Simulation summary

chlorine incorporated in place of oxygen in a low-density amorphous InGaZnO4 network (mass density 4.75 g/cm³), O site originally coordinated by Zn (2.06 Å) and two In (2.07, 2.09 Å), E_F at the CBM, referenced to ½Cl2 and ½O2
functional: r2SCAN meta-GGA
remark: a learned potential made the glass; not checked against measurements; one site in one model
formation energy (charge +1): 0.69 eV

O vacancy near the Al2O3/4H-SiC(0001) interface, 3.4 Å into the amorphous Al2O3 from interface 1, the Si face, (0001), of 4H-SiC against Al2O3, at a site bonded to 3 Al, Fermi level at the VBM of 4H-SiC, against O2 molecules
functional: HISS
remark: one site in one model; includes a wider rearrangement of the stack; not converged with the cell's size; not checked against measurements
formation energy (charge +1): 5.91 eV

F_O defect in a-In-Ga-Zn-O with a cation ratio of In:Ga:Zn = 1:1:4, O site initially coordinated by four Zn (1.94, 1.99, 2.01, 2.02 Å), Fermi level at the CBM, chemical potentials from ½F2 and ½O2
functional: HSE06 (relaxed in HSE06)
remark: a learned potential made the glass; not checked against measurements; one site in one model; may include the glass's own relaxation; in a larger cell the conduction band may take its electrons
formation energy (charge -1): 0.69 eV

oxygen interstitial (O_i) in amorphous In-Zn oxide with In:Zn = 1:2, at a site where it rests at charge 0 as a peroxide ion, with O bonded to Zn at 2.00 Å, Zn at 2.07 Å, In at 2.24 Å, and O bonded to In at 2.19 Å, In at 2.51 Å, Fermi level at the conduction band minimum, against ½O2
functional: HSE06 hybrid DFT
remark: a learned potential made the glass; not checked against measurements, and a related check on crystals missed; one site in one model
formation energy (charge 0): 0.60 eV
formation energy (charge -2): -0.89 eV

Ru(cyclo[CH2CHCHCHCHCH])(C6H6) adsorbed on Ru(10-11)
functional: rev-vdW-DF2
remark: this method missed its lab check
formation energy (against Ru(s), CH4(g) and H2(g)): 8.90 eV

PF2 on Si-terminated Mo3Si(110)
functional: r2SCAN+rVV10//rev-vdW-DF2
remark: the same calculation in rev-vdW-DF2 missed its lab check
formation energy (against HF(g), PH3(g) and H2(g)): -1.84 eV

Rh(Me-amd)(CO) adsorbed on Rh(111), Me-amd: N,N'-dimethylacetamidinate
functional: optB88-vdW//rev-vdW-DF2
remark: the same calculation in rev-vdW-DF2 missed its lab check
formation energy (against Rh(s), CH4(g), NH3(g), H2O(g) and H2(g)): 4.26 eV

SiHC(CH3)(NCH3)2* on Co(0001)
functional: r2SCAN+rVV10//rev-vdW-DF2
remark: the same calculation in rev-vdW-DF2 missed its lab check; its magnetic state may differ from rev-vdW-DF2's; some starts fell apart, so it may be short-lived
formation energy (against CH4(g), NH3(g), SiH4(g) and H2(g)): 4.42 eV

SiF2I adspecies on the Si termination of C54 TiSi2(111)
functional: RPBE//rev-vdW-DF2
remark: the same calculation in rev-vdW-DF2 missed its lab check
formation energy (against HF(g), SiH4(g), HI(g) and H2(g)): -3.01 eV

CCHCH2CCCHCHC* on Ir(111)
functional: rev-vdW-DF2
remark: this method missed its lab check
formation energy (against CH4(g) and H2(g)): 7.23 eV

O vacancy in the near-interface region of SiO2 on polar-face 4H-SiC, 0.7 Å into the amorphous SiO2 from interface 2, the C face, (000-1), of 4H-SiC against SiO2, at a site bonded to 1 C + 1 Si, Fermi level at the VBM of 4H-SiC, against O2 molecules
functional: r2SCAN meta-GGA
remark: one site in one model; not checked against measurements
formation energy (charge +1): 4.23 eV
formation energy (charge 0): 3.30 eV
formation energy (charge -1): 6.68 eV

an interstitial N2 molecule in amorphous In-Ga-Zn oxide (In:Ga:Zn = 2:3:1), at a site beside a void where it rests at charge 0 as an N2 molecule, with N bonded to no metal, and N bonded to no metal, Fermi level at the conduction band minimum, against N2 gas
functional: r2SCAN meta-GGA
remark: a learned potential made the glass; not checked against measurements; without dispersion; one site in one model
formation energy (charge 0): -0.02 eV

near-interfacial V_O in an amorphous HfO2/InGaZnO4 bilayer, both layers amorphous, z = 0.7 Å into a-InGaZnO4 (z = 0 at interface 1), bonding neighbors: 1 Hf, 1 In, 1 Zn, E_F = 0 at the a-InGaZnO4 VBM, O2 molecules as chemical potential reference
functional: r2SCAN meta-GGA
remark: one site in one model; a nearby site is lower; a lower state of another sort isn't counted; a lower structure may be missing; not checked against measurements
formation energy (charge +2): 1.01 eV

ring-C6 adsorbed on Al-terminated Al3Ti(110), ring-C6: a ring of bare carbon atoms
functional: r2SCAN+rVV10//rev-vdW-DF2
remark: the same calculation in rev-vdW-DF2 missed its lab check; the surface itself rearranges
formation energy (against CH4(g) and H2(g)): 12.10 eV

F_O defect in a-In-Ga-Zn-O with a cation ratio of In:Ga:Zn = 1:2:1, on the site of the oxygen atom that had bonds of 1.83, 2.06 and 2.19 Å to Ga, In and Zn, E_F at the bottom of the conduction band, with respect to ½F2 and ½O2
functional: HISS
remark: a learned potential made the glass; not checked against measurements; one site in one model; may include the glass's own relaxation; includes a lasting rearrangement of the glass
formation energy (charge -1): -0.13 eV

one H atom captured in an O vacancy in a-InGaZnO_x (In:Ga:Zn = 1:4:1), mean over sites, E_F = E_c, versus ½O2 and ½H2
functional: HSE06 hybrid DFT
remark: a learned potential made the glass; not checked against measurements
formation energy (charge +1): 3.61 eV